Simulation summary

Within LAK on r2SCAN geometries, the F-43m InAs host with sulfur incorporated at 3.7% of the arsenic lattice positions (6.6×10²⁰ cm⁻³) (periodically repeated neutral impurity, at the pure host's r2SCAN+rVV10 lattice constants, SOC not included) (remark: not checked against measurements) is found to have a shift of the valence band edge on doping (aligned at the host's cores) of -0.068 eV, a spectral weight kept by the valence band edge of 96 %, a share of the valence band edge on S of 1.0 %, a shift of the conduction band edge on doping (aligned at the host's cores) of -0.136 eV, a spectral weight kept by the conduction band edge of 95 % and a share of the conduction band edge on S of 2.4 %. Within r2SCAN, silicon (space group Fd-3m) substitutionally doped with tin to 2.3×10²⁰ atoms/cm³ (0.463 atomic percent) (periodic charge-neutral doping, pristine r2SCAN lattice constants, SOC not included) (remark: not checked against measurements) is found to have a shift of the valence band edge on doping (aligned at the host's cores) of 0.010 eV, a spectral weight kept by the valence band edge of 99 %, a share of the valence band edge on Sn of 1.3 %, a shift of the conduction band edge on doping (aligned at the host's cores) of 0.000 eV, a spectral weight kept by the conduction band edge of 100 % and a share of the conduction band edge on Sn of 0.7 %. Within TASK on r2SCAN geometries, zinc-blende SiC (3C, F-43m) with 3.12% As substitution on the C sublattice (1.5×10²¹ dopants/cm³) (periodic charge-neutral doping, pristine r2SCAN lattice constants, SOC not included) (remark: not checked against measurements) is found to have a shift of the valence band edge on doping (aligned at the host's cores) of 0.058 eV, a spectral weight kept by the valence band edge of 91 %, a share of the valence band edge on As of 7.4 %, a shift of the conduction band edge on doping (aligned at the host's cores) of -0.138 eV, a spectral weight kept by the conduction band edge of 99 % and a share of the conduction band edge on As of 2.4 %. Ge (Fd-3m) substitutionally doped with 1.4×10²¹ cm⁻³ N (3.12 at.%) (periodic dopants in the neutral charge state, undoped r2SCAN lattice vectors, spin-orbit effects omitted, bottom of the conduction band taken at L) was studied in LAK on r2SCAN geometries (remark: not checked against measurements), where its shift of the valence band edge on doping (aligned at the host's cores) equals -0.134 eV, its spectral weight kept by the valence band edge equals 86 % and its share of the valence band edge on N equals 3.2 %. InGaZnO4 in the R3m structure with 11.1% Ca occupancy of the Zn positions (dopant density 1.4×10²¹ cm⁻³) (layered Ga/Zn ordering, periodically repeated neutral impurities, r2SCAN lattice of the pure host crystal, spin-orbit coupling not included) was studied in r2SCAN (remark: not checked against measurements), where its shift of the valence band edge on doping (aligned at the host's cores) equals -0.081 eV, its spectral weight kept by the valence band edge equals 89 %, its share of the valence band edge on Ca equals 0.7 %, its shift of the conduction band edge on doping (aligned at the host's cores) equals 0.075 eV, its spectral weight kept by the conduction band edge equals 97 % and its share of the conduction band edge on Ca equals 0.4 %. Cd-substituted InP (F-43m, In-site dopant fraction 6.25%, dopant concentration 1.2×10²¹ cm⁻³) (periodically repeated neutral impurity, at the pure host's r2SCAN+rVV10 lattice constants, SOC not included) was studied in TASK on r2SCAN geometries (remark: not checked against measurements), where its shift of the valence band edge on doping (aligned at the host's cores) equals 0.138 eV, its spectral weight kept by the valence band edge equals 96 %, its share of the valence band edge on Cd equals 3.6 %, its shift of the conduction band edge on doping (aligned at the host's cores) equals 0.120 eV, its spectral weight kept by the conduction band edge equals 98 % and its share of the conduction band edge on Cd equals 1.6 %. B-substituted SiGe (F-43m, Ge-site dopant fraction 6.25%, dopant concentration 1.5×10²¹ cm⁻³) (ordered alloy supercell, periodic charge-neutral doping, pristine r2SCAN lattice constants, SOC not included) was studied in TASK on r2SCAN geometries (remark: not checked against measurements), where its shift of the valence band edge on doping (aligned at the host's cores) equals 0.127 eV, its spectral weight kept by the valence band edge equals 98 %, its share of the valence band edge on B equals 3.3 %, its shift of the conduction band edge on doping (aligned at the host's cores) equals 0.074 eV, its spectral weight kept by the conduction band edge equals 96 % and its share of the conduction band edge on B equals 0.6 %. Within TASK on r2SCAN geometries, Ga-site-doped InGaZnO4 (R3m, Zr/(Zr + Ga) = 4 at.%, N_Zr = 4.9×10²⁰ cm⁻³) (layered Ga/Zn ordering, periodically repeated neutral impurities, r2SCAN lattice of the pure host crystal, spin-orbit coupling not included) (remark: not checked against measurements) is found to have a shift of the valence band edge on doping (aligned at the host's cores) of -0.020 eV, a spectral weight kept by the valence band edge of 97 %, a share of the valence band edge on Zr of 0.0 %, a shift of the conduction band edge on doping (aligned at the host's cores) of 0.005 eV, a spectral weight kept by the conduction band edge of 98 % and a share of the conduction band edge on Zr of 0.3 %. Within r2SCAN on r2SCAN+rVV10 geometries, 2H-MoSe2:Nb (P63/mmc, [Nb] = 6.7×10²⁰ cm⁻³, 4.17% of Mo sites) (bulk layered material, ordered neutral dopants, lattice constants fixed at pristine r2SCAN+rVV10 values, SOC neglected) (remark: not checked against measurements) is found to have a shift of the valence band edge on doping (aligned at the host's cores) of 0.065 eV, a spectral weight kept by the valence band edge of 97 %, a share of the valence band edge on Nb of 3.1 %, a shift of the conduction band edge on doping (aligned at the host's cores) of 0.034 eV, a spectral weight kept by the conduction band edge of 98 % and a share of the conduction band edge on Nb of 0.5 %. heavily tellurium-doped Si3Ge (P-4m2) with 4.17% silicon-site substitution (1.5×10²¹ cm⁻³) (ordered alloy, periodic array of neutral dopants, site beside 2 Si and 2 Ge, at the undoped r2SCAN lattice, site symmetry mm2, no spin-orbit coupling) was studied in HSE06 on r2SCAN geometries (remark: not checked against measurements; another form is close in energy, and other methods may prefer it), where its shift of the valence band edge on doping (aligned at the host's cores) equals -0.179 eV, its spectral weight kept by the valence band edge equals 94 %, its share of the valence band edge on Te equals 5.5 %, its shift of the conduction band edge on doping (aligned at the host's cores) equals -0.189 eV, its spectral weight kept by the conduction band edge equals 93 % and its share of the conduction band edge on Te equals 4.4 %. Within HSE06 on r2SCAN geometries, SnO2 (P42/mnm) with Mo on 4.17% of the Sn sites (1.1×10²¹ cm⁻³) (periodic array of neutral dopants, at the undoped r2SCAN lattice, no spin-orbit coupling) (remark: not checked against measurements) is found to have a shift of the valence band edge on doping (aligned at the host's cores) of 0.014 eV, a spectral weight kept by the valence band edge of 100 %, a share of the valence band edge on Mo of 0.0 %, a spin splitting of the valence band edge (minority minus majority) of 0.009 eV, a shift of the conduction band edge on doping (aligned at the host's cores) of 0.152 eV and a spectral weight kept by the conduction band edge of 96 %. Within HSE06 on r2SCAN geometries, silicon (space group Fd-3m) substitutionally doped with antimony to 3.9×10²⁰ atoms/cm³ (0.781 atomic percent) (periodic charge-neutral doping, pristine r2SCAN lattice constants, SOC not included) (remark: not checked against measurements) is found to have a shift of the valence band edge on doping (aligned at the host's cores) of -0.020 eV, a spectral weight kept by the valence band edge of 100 %, a share of the valence band edge on Sb of 1.4 %, a shift of the conduction band edge on doping (aligned at the host's cores) of -0.044 eV, a spectral weight kept by the conduction band edge of 99 % and a share of the conduction band edge on Sb of 2.9 %.